First-principles data

Q: What does DFT-r2SCAN give for a Si dangling bond (backed by three O) with added F near the interface of SiO2 on Si(110) (4.3 Å into the amorphous SiO2 from interface 2) (remark: one site in one model; the site was built around H, so may be tight; a lower structure may be missing; not checked against measurements)?
A: The binding energy E<sub>b</sub> referenced to an isolated F atom, positive for a bound state, with the defect charge unchanged at 0 is 7.04 eV, the E<sub>b</sub> vs. free F atom (E<sub>F</sub> = E<sub>V</sub> of Si, positive if bound) is 6.50 eV, the E<sub>b</sub> vs. free F atom (E<sub>F</sub> at Si midgap, positive if bound) is 6.88 eV and the binding energy relative to an isolated F atom with the Fermi level at the Si conduction band minimum (positive = bound) is 7.04 eV.

Q: What does LAK on r2SCAN geometries give for an In atom (bonded to 5 O at 2.09 to 2.21 Å) in In-Ga-Zn oxide (amorphous, 2:3:1 metal atomic ratio) (sample 1, generated by quenching, no defect introduced) (remark: such values missed their lab check, which had only other elements; a learned potential made the glass)?
A: The QCC C_Q for In-115 is 320 MHz.

Q: What does rev-vdW-DF2 give for SiMe4 adsorbed on TiN(111), with a full layer of O in the places of the next N (molecular adsorption, coverage 1.08 nm⁻²) (remark: not checked against measurements; an idealized termination)?
A: The adsorption energy (negative if bound) is -0.32 eV.

Task: estimate the transition-state theory on RPBE result for an isolated Ir adatom on two pseudomorphic Cu layers grown on Ir(111) (remark: not checked against measurements; the adatom is metastable, as it's lower once it enters or rearranges the surface; it's partly embedded in the top layer; the added element's arrangement is assumed; the prefactor is assumed, and may be tenfold off).
Answer: per-path rate constant for adatom exchange with a surface atom at 25 °C 9.7e+10 s⁻¹ and per-path rate constant for adatom exchange with a surface atom at 100 °C 2.8e+11 s⁻¹

Q: What does HSE06+rVV10 on r2SCAN+rVV10 geometries give for one W atom on free-standing pristine monolayer h-BN, at 6% biaxial tension (remark: the same calculation in r2SCAN+rVV10 missed its lab check)?
A: The adsorption energy at the most stable site, relative to the isolated atom (positive = bound) is 0.45 eV and the saddle-point energy for passing through, measured from the free-atom limit is 1.50 eV.

Task: estimate the harmonic transition-state theory on r2SCAN+rVV10//rev-vdW-DF2 result for Mo(HI)(NH)_ads → Mo(NH)_ads + HI_ads on Mo<sub>2</sub>N(001) (β phase, Mo/N surface termination) (remark: the same calculation in rev-vdW-DF2 missed its lab check on barriers; the program warned about an electronic state).
Answer: log10 of the site-normalized backward rate constant in s⁻¹ at unit coverages, 300 °C 10.6

Task: estimate the HSE06-D3(BJ)//r2SCAN+rVV10 result for the reaction O-Hf(C5H5)(NMe2)2* + H2O → O-Hf(C5H5)(NMe2)(OH)* + HNMe2 (co-reactant's ligand exchange; following O-H* + HfCp(NMe2)3 → O-Hf(C5H5)(NMe2)2* + HNMe2; the grafted Hf is bonded to two O of the surface) on hydroxylated m-HfO<sub>2</sub>(-111) with 2.3 terminal and 2.3 bridging OH groups per nm² (1.31 nm² supercell) (remark: not checked against measurements).
Answer: pre-reaction adsorption energy, negative when bound -1.25 eV, reaction energy ΔE, separated reactants → separated products -1.03 eV and energy of the adsorbed products relative to the separated reactants, before desorption 0.02 eV

Task: estimate the DFT-r2SCAN result for Mg/O co-substituted wurtzite Al<sub>0.67</sub>Sc<sub>0.33</sub>N (8.33% of cation sites Mg, 8.33% of anion sites O) (stress-free, single Al<sub>28</sub>Sc<sub>16</sub>Mg<sub>4</sub>N<sub>44</sub>O<sub>4</sub> special quasirandom structure, collective polarization reversal through the hexagonal-BN-like intermediate) (remark: the same calculation in r2SCAN+rVV10 missed its lab check; real films switch at far lower fields).
Answer: intrinsic coercive field from the maximum slope of the switching path, forward 11.2 MV/cm and E<sub>c</sub>,int from the path's maximum slope, backward direction 11.7 MV/cm

Q: What does r2SCAN with semicore states give for an O atom (bonded to 2 Ga and 1 Zn at 1.83 to 1.96 Å) in a-Ga-Zn-O (cation ratio Ga:Zn = 1:1) (sample 1, generated by quenching, no defect introduced) (remark: such values missed their lab check; a learned potential made the glass)?
A: The ¹⁷O NMR quadrupolar coupling parameter C_Q is 5.29 MHz.

Task: estimate the DFT-r2SCAN result for two H sitting in one O vacancy of amorphous In-Ga-Zn oxide having In:Ga:Zn = 2:1:1 (E<sub>F</sub> = CBM, chemical-potential references ½O<sub>2</sub>, ½H<sub>2</sub>) (remark: a learned potential made the glass; not checked against measurements).
Answer: σ(E<sub>f</sub>) over sites, q = +2 0.57 eV and σ(E<sub>f</sub>) over sites, q = 0 0.38 eV

Task: estimate the transition-state theory on rev-vdW-DF2//r2SCAN+rVV10 result for the reaction [C6H5N]H* + Ru(EtCp)2 → [C6H5N]Ru(EtCp)* + EtCpH (Ru(EtCp)2 = bis(ethylcyclopentadienyl)ruthenium) at a full inhibitor layer of aniline (bound by aniline → C6H6N* + ½ H2; 2.6 per nm²) on clean molybdenum (110) surface (1.54 nm² surface unit cell, gas-phase pressure of 10 Pa) (remark: not checked against measurements; with estimated vibrations).
Answer: log10 of the rate constant from the adsorbed state in s⁻¹ at 250 °C -17.9

Q: What does ωB97X-D3(BJ) give for gaseous RuH(CH3O)(PhEt) (PhEt: ethylbenzene)?
A: The dipole moment is 3.32 D.